DFT (PBE) predicts that ordered Zr₀.₅Ti₀.₅Si (Pmc2₁) (+2% axial strain in the [001] direction) has a mean density of states in a window of roughly ±0.2 eV centred on EF of 0.322 states/eV per atom. PET-MAD-S 1.6 (machine-learned potential) gives Li3In (Fm-3m) a volume per atom of 18 A^3/atom. PBE+D3(BJ) predicts that GeS₂ (germanium disulphide) (P4₂/nmc) ((001) in-plane biaxial strain of -4.5%) (remark: doubtful) has a lowest zone-centre optic mode frequency (negative when imaginary) of 33.19 1/cm. PET-OMAD-S (machine-learned potential) gives NbTi₃Si₄ (Pmmm) a volume per atom of 15 A^3/atom. DFT (PBEsol) gives InGaAl₂S₆ (Cm) a volume per atom of 20 A^3/atom. PET-OMat-S (machine-learned potential) gives a free-standing 2D crystal of TiSSe a lowest zone-centre optic mode frequency (negative when imaginary) of 74.16 1/cm. HSE06 hybrid DFT predicts that a sheet of CuGaSeTe has a theoretical Eg of 0.0 eV. MACE-MPA-0 (machine-learned potential) predicts that MgMoO3 (Cmcm) (remark: doubtful: it relaxed to a cell whose proportions differ from the given one's by over 8%) has a volume per atom of 11 A^3/atom. rev-vdW-DF2 gives WMo₂ (Fmmm) ((100) in-plane biaxial strain of +2%) a mean density of states in a window of roughly ±0.2 eV centred on EF of 0.570 states/eV per atom, a mean Fermi velocity ⟨vF⟩ of 7.419 10⁵ m/s, a strain energy Es of 20.80 meV/atom and a half-trace of the in-plane stress tensor (compression negative) of 10.32 GPa. r2SCAN+rVV10 gives h-boron nitride (+3% uniaxial deformation along [112̄0], cell otherwise fixed) a theoretical Eg of 3.9 eV. Measurements on unstrained BN (hexagonal (α-BN), P63/mmc) find a band gap of 6.0 eV (approximate). r2SCAN meta-GGA gives LaYAl₂O₆ (I4̄2m) (biaxially strained by -1.5% in the (001) plane, cell otherwise fixed) a theoretical Eg^dir of 4.126 eV. DFT (PBEsol) predicts that Sr₂AlNbO₆ (strontium aluminum niobate) (P4/mmm) has a lowest zone-centre optic mode frequency (negative when imaginary) of -64.59 1/cm. DFT (PBE) predicts that Fe (elemental iron) (Fm3̄m) (remark: doubtful) has a compression modulus of 284 GPa. When Fe (Im-3m) is measured, the bulk modulus is 170 GPa (isothermal). PBE+D3(BJ) gives CuGaBr4 (P2/m) a theoretical Eg of 0.3 eV. r2SCAN+rVV10 predicts that Mg₃Cd₅Se₂Te₆ (R3m) (remark: doubtful: it includes the strain energy of another functional's geometry) has a formation energy per atom of -0.8 eV per atom. DFT (PBEsol) gives ZrTiV₂O₈ (Cm) a density of 4.169 g/cm³, a ⟨dNN⟩ of 1.844 Å, an a-axis lattice constant of 12.43 Å, a lattice constant b of 3.774 Å, a c-axis length of 6.559 Å and a β angle of the conventional unit cell of 107.3 deg.